Calculated properties

We ran r2SCAN on r2SCAN+rVV10 geometries on intact adsorbed PCl3 on pristine C54 TiSi2(001) (adsorbate coverage of 0.64 per nm²) (remark: the thin slab distorts; the surface is metastable, as it has a lower form; at best metastable, as a reacted form is lower) and found that its work function (WF) of the surface with the adsorbed species is 4.13 eV. When intact adsorbed MoOCl4 on clean Co(0001) surface (adsorbate coverage of 1.19 per nm²) is calculated with r2SCAN on r2SCAN+rVV10 geometries (remark: at best metastable, as a reacted form is lower), the work function (WF) of the surface with the adsorbed species is 5.46 eV. When intact adsorbed SiH2I2 on bare Al(111) (coverage 0.91 per nm²) is calculated with r2SCAN on r2SCAN+rVV10 geometries, the work function (WF) of the surface with the adsorbed species is 4.58 eV. When reacted RuO4 (split into ORu (on Ta) and 3 × O (on Ta)) on clean Ta(110) surface (adsorbate coverage of 0.81 per nm²) is calculated with r2SCAN on r2SCAN+rVV10 geometries (remark: other products may be lower), the work function (WF) of the surface with the adsorbed species is 4.44 eV. When reacted N2O (split into N2 (on Pt) and O (on Pt)) on clean Pt(111) surface (adsorbate coverage of 0.94 per nm²) is calculated with r2SCAN on r2SCAN+rVV10 geometries (remark: other products may be lower), the work function (WF) of the surface with the adsorbed species is 5.65 eV. When intact adsorbed B2H6 on bare cubic TaN(100), distorted (coverage 0.65 per nm²) is calculated with r2SCAN on r2SCAN+rVV10 geometries (remark: the thin slab distorts; the surface is metastable, as it has a lower form; at best metastable, as a reacted form is lower), the work function (WF) of the surface with the adsorbed species is 3.17 eV. When intact adsorbed pyrrole on clean Cu(111) surface (adsorbate coverage of 1.14 per nm²) is calculated with r2SCAN on r2SCAN+rVV10 geometries, the work function (WF) of the surface with the adsorbed species is 3.80 eV. When intact adsorbed WCl5 on bare TiN(100) surface (adsorbate coverage of 0.86 per nm²) is calculated with r2SCAN on r2SCAN+rVV10 geometries, the work function (WF) of the surface with the adsorbed species is 4.89 eV. We ran r2SCAN on r2SCAN+rVV10 geometries on intact adsorbed CF2 on clean Mo(110) surface (adsorbate coverage of 0.89 per nm²) (remark: at best metastable, as a reacted form is lower) and found that its work function (WF) of the surface with the adsorbed species is 4.70 eV.